Crystal; Symmetry; Method; Remark; Heat of formation [eV/atom]
rhombohedral ZnFe10Nd4Ge3; R-3m; DFT (PBE); -; -0.07
tetragonal SnTiPb2O6; P4mm; revPBE; doubtful: it includes the strain energy of another functional's geometry; -1.64